Simulation summary

Crystal, Case, Method, Remark, Result
gaseous YCl2(NHMe), name: dichloro(methylamido)yttrium, ωB97X-D3(BJ), -, ZPE 1.511 eV
gaseous CuH2⁺, "singlet, rearranged, cation of: copper dihydride", ωB97X-D3(BJ), -, ZPE 0.352 eV
gaseous SiCl3(NiPr2), name: trichloro(diisopropylamino)silane, ωB97X-D3(BJ), -, ZPE 5.536 eV
gaseous SiPh, name: phenylsilicon, ωB97X-D3(BJ), -, ZPE 2.477 eV
gaseous ReO2Br⁻, "doublet, anion of: bromodioxorhenium", ωB97X-D3(BJ), -, ZPE 0.174 eV
gaseous SnMe3(OPh), name: trimethyl(phenoxo)tin, ωB97X-D3(BJ), -, ZPE 5.554 eV
gaseous Mo(CO)(NH3)⁺, "sextet, cation of: ammine(carbonyl)molybdenum", ωB97X-D3(BJ), -, ZPE 1.252 eV; smallest harmonic wavenumber 69 cm^-1; largest harmonic wavenumber 3558 cm^-1
gaseous MoO2HCl⁻, "doublet, anion of: chlorohydridodioxomolybdenum", ωB97X-D3(BJ), -, ZPE 0.374 eV; smallest harmonic wavenumber 153 cm^-1; largest harmonic wavenumber 1875 cm^-1
gaseous La(OMe)3⁺, "doublet, cation of: trimethoxolanthanum", ωB97X-D3(BJ), -, ZPE 3.283 eV
gaseous Si(allyl)Me3, name: (allyl)trimethylsilane, ωB97X-D3(BJ), -, ZPE 4.965 eV
gaseous S(OMe)2, name: dimethoxosulfur, ωB97X-D3(BJ), -, ZPE 2.345 eV
gaseous TeO3⁺, "doublet, cation of: tellurium trioxide", ωB97X-D3(BJ), -, ZPE 0.159 eV
gaseous IrCp(PH3), name: (cyclopentadienyl)(phosphine)iridium, ωB97X-D3(BJ), -, ZPE 3.067 eV
gaseous GaMe3(NCMe)⁺, "doublet, cation of: (acetonitrile)trimethylgallium", ωB97X-D3(BJ), -, ZPE 4.168 eV
gaseous Ni(PF3)2⁻, "doublet, anion of: bis(trifluorophosphine)nickel", ωB97X-D3(BJ), -, ZPE 0.525 eV
gaseous NbH3, name: niobium trihydride, ωB97X-D3(BJ), a structure keeps a stray imaginary mode, ZPE 0.416 eV